Formula; System; Method; Shortest bond length from Ru to the ligand's ring N [Å]; Longest bond length from Ru to the ligand's ring N [Å]; Shortest Ru–O(water) distance [angstrom]; Length of the longest ruthenium–water bond [angstrom]
[Ru(C10H8N2)(H2O)4]3+ in water; "octahedral, doublet, ligand bound by 2 ring N; ligand, in any protonation state: 2,2′-bipyridine"; B3LYP-D4/C-PCM with no outer waters; 2.016; 2.028; 2.027; 2.143